| compound | symmetry | case | method | remark | result |
|---|---|---|---|---|---|
| 2H delafossite AlAgO2 | - | silver-site indium, 25% In substitution | DFT (LDA) | - | theoretical E_LUMO − E_HOMO 0.041 eV |
| Nb6Mg3O11 | P-3m1, trigonal | magnesium-site aluminum (6-fold site), site fraction 1/6 | DFT-PBEsol | - | theoretical E_LUMO − E_HOMO 0.000 eV |
| In7N2PAs4 | Imm2 | Sn substituting for In (site 1 of 7), 7.14% Sn | hybrid DFT (HSE06) | - | theoretical E_LUMO − E_HOMO 0.000 eV |
| LaCuO3 | P21/c | neutral La vacancy, 40-atom cell | DFT-PBEsol | - | theoretical E_LUMO − E_HOMO 0.000 eV |
| Tl2TiFCl4 | P4/mmm | - | PBE0 | - | theoretical E_LUMO − E_HOMO 3.002 eV; maximum local spin moment 0.754 μB |
| Ni4Ti3Ge2Si2 | C2/m, monoclinic | nickel-site palladium, site fraction 1/12 | hybrid DFT (HSE06) | - | theoretical E_LUMO − E_HOMO 0.000 eV |
| Ge11Si | C2, monoclinic | germanium-site arsenic (site 1 of 6), site fraction 1/44 | DFT (LDA) | - | theoretical E_LUMO − E_HOMO 0.000 eV |
| TcCoCl6 | P-31m, trigonal | - | r2SCAN+rVV10 | doubtful | theoretical E_LUMO − E_HOMO 1.132 eV |
| SnGe5Te6 | Pm, monoclinic | neutral tellurium-site vacancy (site 3 of 4), 24-atom simulation cell | r2SCAN+SOC | - | theoretical E_LUMO − E_HOMO 0.000 eV |
| NiPt3Ti4Ge4 | R3m, rhombohedral | nickel-site cobalt, site fraction 1/4 | hybrid DFT (HSE06) | - | theoretical E_LUMO − E_HOMO 0.000 eV |
| C54 Al2Ru | - | ruthenium-site indium, site fraction 1/8 | MS0 | - | theoretical E_LUMO − E_HOMO 0.000 eV |
| MoTe2 | P-6m2, hexagonal | tellurium-site arsenic (site 2 of 3), 4.17% As substitution | hybrid DFT (HSE06) | - | theoretical E_LUMO − E_HOMO 0.000 eV |
| paratellurite (TeO2) | - | tellurium-site cobalt, site fraction 1/8 | hybrid DFT (HSE06) | - | theoretical E_LUMO − E_HOMO 1.205 eV; net spin magnetic moment per cell 3 μB; maximum local spin moment 2.355 μB |
| Al3Ga5Te3Se5 | P3m1, trigonal | gallium-site silicon (site 4 of 5), site fraction 1/15 | r2SCAN+D3(BJ) | - | theoretical E_LUMO − E_HOMO 0.000 eV |
| CsZn4As3 | P4/mmm | Rb substituting for Cs, 1 in 4 | r2SCAN+SOC | - | theoretical E_LUMO − E_HOMO 0.127 eV |
| Al2Ga6NP7 | Pm, monoclinic | neutral phosphorus-site vacancy (site 5 of 7), 32-atom simulation cell | hybrid DFT (HSE06) | - | theoretical E_LUMO − E_HOMO 0.000 eV |
| Rb3ZnH5 | I4/mcm | Sb substituting for Zn, 1 in 4 | HISS | - | theoretical E_LUMO − E_HOMO 1.608 eV; net spin magnetic moment per cell 1 μB; maximum local spin moment 0.233 μB |
| Al2GaN3 | P4/nmm, tetragonal | neutral nitrogen interstitial, 48-atom simulation cell | r2SCAN+D4 | - | theoretical E_LUMO − E_HOMO 0.000 eV |
| NiMgP2O7 | C2, monoclinic | - | WC | - | theoretical E_LUMO − E_HOMO 1.277 eV |
| GaAl3As2Sb2 | R3m | Si substituting for As (next to 4 Al), 1 in 8 | revTPSS | - | theoretical E_LUMO − E_HOMO 0.000 eV |
| Cd2MgSe3 | C2/m, monoclinic | cadmium-site thallium (site 1 of 3), site fraction 1/12 | hybrid DFT (HSE06) | - | theoretical E_LUMO − E_HOMO 0.000 eV |
| MnI4 | P-1, triclinic | - | BEEF-vdW | - | theoretical E_LUMO − E_HOMO 0.132 eV |
| GaIn5As5Sb | Cm, monoclinic | arsenic-site tellurium (site 1 of 5), site fraction 1/15 | N12 | - | theoretical E_LUMO − E_HOMO 0.000 eV |
| Ta2S | - | two-dimensional (2D) nanosheet | hybrid DFT (HSE06) | - | theoretical E_LUMO − E_HOMO 0.000 eV |
| TaFe2Al | P4/mmm | Zn substituting for Al, 1 in 8 | DFT-PBEsol | - | theoretical E_LUMO − E_HOMO 0.000 eV |
| Pd2Te2SeS | P2_1, monoclinic | neutral sulfur antisite on the tellurium site (site 1 of 2), 24-atom simulation cell | r2SCAN+rVV10 | - | theoretical E_LUMO − E_HOMO 0.078 eV |
| Ga3In3As2Sb4 | Pmm2, orthorhombic | - | PBEsol+D3(BJ) | - | theoretical E_LUMO − E_HOMO 0.000 eV |
| Mo2Cu3O9 | P-1, triclinic | - | r2SCAN+rVV10 | - | theoretical E_LUMO − E_HOMO 0.869 eV |
| Ge7Si5 | Pm, monoclinic | neutral silicon interstitial, 24-atom simulation cell | WC | - | theoretical E_LUMO − E_HOMO 0.000 eV |
| Hg3Cd2Se3Te2 | Cm, monoclinic | - | hybrid DFT (HSE06) | - | theoretical E_LUMO − E_HOMO 0.157 eV |
| In7P3AsSb3 | Cm | Ge substituting for P (site 2 of 3), 1 in 9 | vdW-DF2 | - | theoretical E_LUMO − E_HOMO 0.000 eV |
| ZnHg2STe2 | P3m1, trigonal | mercury-site aluminum (next to 4 Te), site fraction 1/8 | vdW-DF3-opt2 | - | theoretical E_LUMO − E_HOMO 0.000 eV |